compound	space group	system	functional	net p spin on the atom (in its PAW sphere) [electrons]
monoclinic HfO2	P21/c	La on Hf's site next to W on Hf's site, charge -2, spin 3/2, about C1 symmetry, nucleus: O with 3 Hf at 2.03 to 2.13 Å, 2.86 Å from the atom with the most spin	HSE06	0.015